Computed values

r2SCAN run on monoclinic Co4Al13 in C2/m, (11-2) surface, no spin finished: surface energy = 1.52 J/m²
r2SCAN run on Cs3FeO3(11-1) slab in P2_1/c finished: surface energy = 0.23 J/m²
r2SCAN run on CrTa11N12(13-1) slab in C2 finished: surface energy = 2.93 J/m²
r2SCAN+rVV10 run on CdAu2GeSe2S2 in C2 finished: formation energy = -0.26 eV per atom
r2SCAN run on SrHf3N4 in R-3m finished: shear modulus = 150 GPa, Young's modulus = 365 GPa
r2SCAN run on YZr4N6 in Cmcm finished: formation energy = -1.92 eV per atom
r2SCAN+rVV10 run on CsYZnTe3 in Cmcm finished: formation energy = -1.31 eV per atom
HSE06 run on NaCuO2 in C2/m finished: calculated least direct gap = 2.86 eV
r2SCAN run on AlN in Fm-3m finished: magnetic moment = 0.00 μB per atom
r2SCAN+rVV10 run on Sb3TeSe6(110) slab in P2_1/m (remark: perhaps lowered by a distortion) finished: surface energy = 0.23 J/m²
r2SCAN+rVV10 run on Hg2Cd2ZnTe5 in I-4m2, Kr interstitial (remark: for that concentration alone, with the framework broken) finished: binding energy of one added Kr atom = -1.54 eV
r2SCAN+rVV10 run on RbSmSe2 in R-3m finished: formation energy = -2.04 eV per atom
r2SCAN+rVV10 run on La2HgSb4 in P-4m2 finished: bulk modulus = 60 GPa
HSE06 run on ScTaO4 in P2_1/c finished: magnetic moment = 0.00 μB per atom
PBEsol run on Li2RhGa in F-43m finished: magnetic moment = 0.00 μB per atom
r2SCAN run on Y2ZnSi3 in Fddd finished: shear modulus = 66 GPa, Young's modulus = 161 GPa
r2SCAN+rVV10 run on Pb2ZnO2Cl2 in C2/m, (001) surface finished: ionization energy = 5.88 eV
r2SCAN run on MgIn3 in Pm-3m finished: volume = 24.3 Å³ per atom
r2SCAN+rVV10 run on CsBiCl4 in C2/c finished: magnetic moment = 0.00 μB per atom
r2SCAN+rVV10 run on In5Se8 in F-43m (remark: the magnetic order is undecided) finished: largest atomic moment = 0.07 μB, magnetisation = 0.02 T, size of the spin polarisation at Fermi level = 21 %
r2SCAN run on Ca16Al24Cr3SbO64 in I-4 finished: volume = 14.9 Å³ per atom
HSE06 run on orthorhombic perovskite CaZrS3 finished: volume = 22.2 Å³ per atom
r2SCAN run on Tm3Ag3Sb4 in I-43d finished: density = 9.19 g/cm³, energy above competing phases = 146 meV/atom
r2SCAN run on CuTa3O8 in P2_1/c finished: density = 8.75 g/cm³, energy above competing phases = 36 meV/atom, cohesive energy = 6.94 eV/atom
r2SCAN run on Y2Ru(100) slab in I4/mcm finished: work function = 2.37 eV
HSE06 run on In3AsP2 in Cc finished: calculated band gap = 1.02 eV
r2SCAN run on Zr3WN6 in Cmc2_1 finished: electrons' distance to the next band at their edge = 0.84 eV, holes' least distance to the next band, among the states near their edge = 0.05 eV, hole mass in the lightest direction = 0.88 mₑ, hole mass in the heaviest direction = 8.86 mₑ, distance from the holes' edge to the other spin's = 0.00 eV, holes' distance to the next band at their edge = 0.16 eV
PBEsol run on MgHf5N6 in C2/m finished: magnetic moment = 0.00 μB per atom
r2SCAN run on LaNbSi in P4/nmm finished: mean energy of a set of vacancies = 2.59 eV
LDA run on La4Ni3Ir in Pmm2 finished: density = 8.98 g/cm³, energy above competing phases = 28 meV/atom, states at Fermi level = 0.67 per eV per atom
r2SCAN run on Sc16Co24Ir7As(10-1) slab in C2/m finished: surface energy = 2.00 J/m²
r2SCAN run on LaNi5In in P63/mmc finished: calculated band gap = 0.00 eV